Simulation summary

- MoZnF<sub>6</sub>(11-20) [R-3, rhombohedral], thickness t = 10.4 Å: r²SCAN EA 6.11 eV
- HgSbP(11-20) [P3m1, trigonal], thickness t = 5.8 Å: GGA-PBEsol surface energy 0.45 J m-2
- Hg<sub>2</sub>ZnSnS<sub>4</sub> [P-42m, tetragonal]: DFT-LDA formation energy -0.36 eV/atom
- ramsdellite-type TiO<sub>2</sub>, manganese dopant on a titanium site (MnTi), 1 in every 16 substituted: r²SCAN net spin magnetization integrated over the cell 3 μ_B, largest single-site spin moment (m<sub>max</sub>) 2.628 μ_B
- BiSbP<sub>2</sub> [Pm, monoclinic]: MACE-MPA-0 (machine-learned potential) atomic volume 25.5 Å3/atom
- Al<sub>4</sub>V<sub>5</sub>(110) [I4/mmm, tetragonal], thickness t = 12.2 Å: r²SCAN density of states within about 0.2 eV of the Fermi energy 0.653 states/eV per atom
- TiHf<sub>7</sub>C<sub>6</sub>N<sub>2</sub> [Cm, monoclinic], neutral antisite carbon on the nitrogen sublattice (CN) (site 2 of 2), 32-atom supercell, referenced to the pure elements: rMS-RPBEl (remark: doubtful: it includes the strain energy of another functional's geometry) E<sub>form</sub> 1.46 eV
- Pt<sub>3</sub>CaSi(100) [I4mm, tetragonal], thickness t = 6.0 Å: r²SCAN ⟨d<sub>NN</sub>⟩ 2.442 angstrom, film thickness (nucleus to nucleus) 4.359 angstrom, smallest interatomic separation 2.261 angstrom